Computed values

Crystal & Case & Functional & Remark & Result \\
\hline
V_C near the interface in SiO2/4H-SiC model 3, with SiO2 on both polar faces & depth 0.7 Å in 4H-SiC from interface 2, C-face (000-1) 4H-SiC/SiO2, 4-fold Si-coordinated site & r2SCAN meta-GGA & one site in one model; one charge is only metastable; the same calculation in HSE06 missed its lab check & -1/-2 CTL referenced to the 4H-SiC VBM 2.63 eV \\
O vacancy with added H near the Al2O3/4H-SiC(0001) interface & depth 0.8 Å in a-Al2O3 from interface 1, on Si-face 4H-SiC (0001) & HISS & one site in one model; a metastable level in HSE06; the passivant doesn't stay bonded at the defect; the same calculation in HSE06 missed its lab check & +3/+2 CTL referenced to the 4H-SiC VBM 1.19 eV \\